First-principles data

Compound	Symmetry	Case	Theory	Remark	Result
orthorhombic RuIrO4	Cmmm	(010)-oriented surface, 12.6 Å film	GGA-PBEsol	-	density of states within about 0.2 eV of the Fermi energy 0.562 states/eV per atom
tetragonal TiTaRu2	P4/mmm	(110)-oriented surface, 8.7 Å film	r²SCAN	doubtful	density of states within about 0.2 eV of the Fermi energy 0.659 states/eV per atom
tetragonal Fe2PBr	P4mm	ultrathin sheet, 2 layers	LDA	-	density of states within about 0.2 eV of the Fermi energy 0.615 states/eV per atom; electron spin polarization in an energy window around EF -3.15 %; maximum site-projected spin moment 2.488 Bohr magnetons
tetragonal CoAgCu	I4mm	(110)-oriented surface, 5.5 Å film	LDA	-	density of states within about 0.2 eV of the Fermi energy 1.292 states/eV per atom; electron spin polarization in an energy window around EF -75.97 %; maximum site-projected spin moment 1.605 Bohr magnetons
monoclinic CoNi4	C2/m	-	r²SCAN	-	density of states within about 0.2 eV of the Fermi energy 1.100 states/eV per atom; electron spin polarization in an energy window around EF -75.18 %; maximum site-projected spin moment 1.908 Bohr magnetons
orthorhombic PtPd2Ni3Si3	Amm2	(010)-oriented surface, 5.3 Å film	r²SCAN	-	density of states within about 0.2 eV of the Fermi energy 0.319 states/eV per atom
TiZrCN	P4/mmm	(110) surface, 4.5 Å film	GGA-PBEsol	-	density of states within about 0.2 eV of the Fermi energy 0.350 states/eV per atom
monoclinic MoRuNi	C2/m	(001)-oriented surface, 18.0 Å film	GGA-PBEsol	-	density of states within about 0.2 eV of the Fermi energy 1.075 states/eV per atom
NbSSe	P63mc	sheet, 1 layer	LDA	-	density of states within about 0.2 eV of the Fermi energy 0.906 states/eV per atom
orthorhombic TiCoSi	Pnma	(010)-oriented surface, 7.3 Å film	GGA-PBEsol	-	density of states within about 0.2 eV of the Fermi energy 0.947 states/eV per atom
monoclinic FeCoB2	P21/m	(010)-oriented surface, 4.5 Å film	GGA-PBE	-	density of states within about 0.2 eV of the Fermi energy 0.750 states/eV per atom; electron spin polarization in an energy window around EF -47.57 %; maximum site-projected spin moment 1.706 Bohr magnetons
tetragonal YAgIn	I4mm	-	GGA-PBE	-	density of states within about 0.2 eV of the Fermi energy 0.789 states/eV per atom; mean Fermi speed 4.119 10⁵ m/s; Hill-averaged shear modulus GH 26.33 GPa; modulus of elasticity (Hill average) 69.14 GPa; c11 79.47 GPa; c12 46.21 GPa
rhombohedral Ba2P	R-3m	(10-11)-oriented surface, 7.8 Å film	MS2	-	density of states within about 0.2 eV of the Fermi energy 0.581 states/eV per atom
1T-titanium diselenide	P-3m1	ultrathin sheet, 2 layers	optB86b-vdW	-	density of states within about 0.2 eV of the Fermi energy 0.285 states/eV per atom
ScTaGaAl	-	(110) slab, about 7 Å thick (on the ordered crystal's own axes)	GGA-PBEsol	-	density of states within about 0.2 eV of the Fermi energy 0.944 states/eV per atom
orthorhombic ordered W0.5Mo0.5	Cmmm	-	r²SCAN	-	density of states within about 0.2 eV of the Fermi energy 0.477 states/eV per atom